Calculated properties

r2SCAN gives GaAl3P3As [Pm] a lowest zone-center optical phonon frequency (negative if imaginary) of 85.30 cm-1.
PBEsol predicts that Sc2HfO4 [Cmmm] has a lowest zone-center optical phonon frequency (negative if imaginary) of 122.9 cm-1.
PBEsol predicts that Al7As2Sb5 [R3m] (uniaxial strain ε = -2% along [11-20]) has a lowest zone-center optical phonon frequency (negative if imaginary) of 29.95 cm-1.
PBEsol predicts that ordered Sn0.5Ge0.5 [Imm2] has a lowest zone-center optical phonon frequency (negative if imaginary) of 32.00 cm-1.
PBEsol gives Al5Sn [Cmmm] a lowest zone-center optical phonon frequency (negative if imaginary) of 39.01 cm-1, an electron-phonon coupling constant λ of 0.702 and an electronic mean free path at T = 300 K of 10.56 nm.
PET-OMat-S (machine-learned potential) predicts that YCoSi [P4/nmm] has a lowest zone-center optical phonon frequency (negative if imaginary) of 135.2 cm-1.
r2SCAN predicts that AgZn2InO4 [I-42m] has a lowest zone-center optical phonon frequency (negative if imaginary) of 50.50 cm-1.
HSE06 predicts that MgRh5 [R32] (external pressure of 6 GPa) has a lowest zone-center optical phonon frequency (negative if imaginary) of 61.46 cm-1.
HSE06 gives MoS3 (molybdenum trisulfide) [P63] a lowest zone-center optical phonon frequency (negative if imaginary) of 53.44 cm-1.
PBEsol gives Pt2AuZn3 [P4/mmm] (at 4.5 GPa) a lowest zone-center optical phonon frequency (negative if imaginary) of 51.83 cm-1.
HSE06 predicts that CuNb2Sb3 [P-4m2] has a lowest zone-center optical phonon frequency (negative if imaginary) of 93.76 cm-1.
r2SCAN predicts that Cs3SbTe3 [R3m] has a lowest zone-center optical phonon frequency (negative if imaginary) of 31.68 cm-1.